Computed values

Crystal	Space group	System	Theory	Strain component in the direction normal to (110) [%]
yttrium scandium nitride YSc₂N₃	I4/mmm, no. 139	-1.5% biaxial strain in the (110) plane	GGA-PBEsol	0.760
barium calcium niobium oxide BaCaNb₂O₆	P4/mmm, no. 123	+1.5% biaxial strain in the (110) plane	GGA-PBEsol	-1.371
Ca-La-Sn compound CaLaSn₆	P4/mmm, no. 123	+2% biaxial strain in the (110) plane	GGA-PBEsol	-1.183
ordered Mg₀.₅Zn₀.₅O	P4̄m2, no. 115	-2.4% biaxial strain in the (110) plane	GGA-PBE	3.226
NaBiSSe	I4₁md, no. 109	-0.5% biaxial strain in the (110) plane	GGA-PBE	0.358
BaFe2PAs	I4mm	-1.5% biaxial strain in the (110) plane	GGA-PBEsol	0.829
Y₃Si₆N₁₁	P4bm, no. 100	-1.5% biaxial strain in the (110) plane	GGA-PBEsol	0.522
K3NbO8	I-42m	+2% biaxial strain in the (110) plane	GGA-PBEsol	-1.627
ordered Mg₀.₂Cd₀.₈Ag	P4/mmm, no. 123	-2% biaxial strain in the (110) plane	r²SCAN	1.472
Ruddlesden-Popper Sr₂SnO₄	I4/mmm, no. 139	+0.8% biaxial strain in the (110) plane	r²SCAN	-0.613
lanthanum ruthenium phosphide LaRu₂P₂	I4/mmm, no. 139	+2.4% biaxial strain in the (110) plane	r²SCAN	-0.925
chromium phosphide Cr₃P	I4̄2m, no. 121	-2% biaxial strain in the (110) plane	GGA-PBE	1.551